Calculated properties

## GaAlS₃ (Cmc2₁), 2D form, 2-layer-thick film
HSE06+D3 results
electron effective mass m*: 0.33 mₑ

## Mg3ScAlSiO8 (Cm)
SCAN+rVV10 results
electron effective mass m*: 0.44 mₑ

## KMgSbBr₅Cl (P1)
r2SCAN results
remark: doubtful
electron effective mass m*: 1.10 mₑ

## NiS₆F₂ (C2/m)
r²SCAN+rVV10 results
remark: not the ground state
electron effective mass m*: 1.10 mₑ

## Cs₄Sb₂O₅ (Cm)
r2SCAN results
electron effective mass m*: 1.00 mₑ

## PbGeSn₂Se₃Te (Amm2)
HSE06 results
electron effective mass m*: 0.23 mₑ

## Tl₂HfSe₃ (P2₁/m), 2D form, 1-layer-thick film
rVV10 results
electron effective mass m*: 0.56 mₑ

## Rb₂Al₂As₂O (P1̄)
HSE06 results
remark: doubtful
electron effective mass m*: 0.23 mₑ

## ZnVO₃ (P1̄)
MS1 results
remark: doubtful
electron effective mass m*: 3.99 mₑ

## ordered Mg₀.₂₅Zn₀.₇₅CN₂ (R3̄m)
HSE06 results
electron effective mass m*: 0.59 mₑ

## ordered Ba₀.₅Ca₀.₅Al₂O₄ (Pm)
r2SCAN results
remark: doubtful
electron effective mass m*: 1.38 mₑ

## Ga₃Al₂NP₄ (Cm)
PBEsol+D3(BJ) results
electron effective mass m*: 0.14 mₑ